Simulation summary

crystal  space group  case  functional  remark  result
SrZnOTe  Cmc21  (100) surface, 8.5 Å film  r²SCAN  -  surface formation energy 0.5 J m-2
LaY₄Se₅  R3̄m  -  PBEsol  -  N(E) within ~0.4 eV of E_F 0.494 states/eV per atom
Fe₂Co₂Al₇  C2/m  (010)-oriented surface, d_slab = 11.1 Å  HSE06  doubtful: it includes the strain energy of another functional's geometry  surface formation energy 1.8 J m-2
Y₄CuSn₈  Pmm2  scandium-on-yttrium substitution (site 3 of 4), substituted fraction x = 1/8  HSE06  -  N(E) within ~0.4 eV of E_F 0.297 states/eV per atom
Hf4SbAs  Cmcm  -  PBEsol  -  V/N 20 Å³/atom
Sc5Co4Sn  P4/mmm  (110) surface, 4.3 Å film  PBEsol  -  calculated E_gap 0.0 eV
ScZrZn₃  -  (010)-oriented film, ~13 Å thick, indexed on the ordered crystal's axes, outermost Sc replaced by Mg  vdW-DF-cx  -  workfunction 3.8 eV
SrY₃Pd₄  Cm  -  PBEsol  doubtful: it relaxed to a cell whose proportions differ from the given one's by over 8%  N(E) within ~0.4 eV of E_F 0.628 states/eV per atom; formation energy referenced to the Cmcm phases of YPd and SrPd 42.04 meV atom⁻¹
ScCoTiSi2  C2/m  neutral Sc-on-Ti antisite, 30-atom cell, from the pure elements  r2SCAN+rVV10  -  formation enthalpy -0.1 eV
LaRuGe₃  I4mm  -  PBEsol  -  N(E) within ~0.4 eV of E_F 0.392 states/eV per atom
InAlPAs  R3m  neutral aluminum-on-arsenic antisite (next to 3 Al and 1 In), 32-atom supercell  r²SCAN  -  calculated largest spacing between adjacent energy levels near the Fermi level 0.542 eV; calculated energy of the lowest unoccupied state relative to the highest occupied state 0.000 eV
Hf₂Pd₉Sn  P4/mmm  neutral missing hafnium atom, 24-atom cell, chemical potentials of the pure elements  r2SCAN+SOC  doubtful: it includes the strain energy of another functional's geometry  formation enthalpy 4.9 eV